r²SCAN+rVV10 with HSE06 band edges predicts that hexagonal Co (10-10) on BaCu4S3 (010) (remark: this method failed a lab check: a barrier's change between two metals on one substrate) has an n-type SBH of -0.0460 eV and a p-type SBH of 0.912 eV. r²SCAN+rVV10 predicts that Sn (100) on V3Ge (111) has an ideal work of separation (W_sep) of 2.96 J/m², a shortest interatomic distance across the interface of 2.75 Å and a V_CPD of 0.202 eV. HSE06 + SOC gives In0.5Ga0.5P/In0.375Al0.5Ga0.125As0.875P0.125 on GaAs(001) a CBO (second layer relative to the first layer) of 0.0477 eV, a VBO (first layer relative to the second layer) of -0.266 eV, a theoretical band gap Eg of the first layer of 1.94 eV and a theoretical band gap Eg of the second layer of 1.72 eV. r²SCAN+rVV10 gives I4/m Nb5Te4(100) on P21/m PbTi3O7(100) (remark: this method failed a lab check: work of separation) an ideal work of separation (W_sep) of 0.561 J/m². r²SCAN+rVV10 gives NiAs (10-11) on W2C (101), fit 2 an ideal work of separation (W_sep) of 3.69 J/m², a shortest interatomic distance across the interface of 1.92 Å and a V_CPD of 0.558 eV. r²SCAN+rVV10 with HSE06 band edges gives the Li3NbO4 (100)/AlNbO4 (001) heterojunction a VBO (film relative to the substrate) of 0.484 eV and a CBO (film relative to the substrate) of 0.852 eV. r²SCAN+rVV10 with HSE06 band edges gives the 2D heterostructure SnS2/HfNBr (remark: this method failed a lab check: barrier for holes) a VBO (bottom layer relative to the top layer) of 0.394 eV. r²SCAN+rVV10 predicts that P-421m BaSe3(001) on Fm-3m SrO(100) has an ideal work of separation (W_sep) of 0.408 J/m², a shortest interatomic distance across the interface of 2.70 Å and an interface dipole (ID) of 1.41 eV.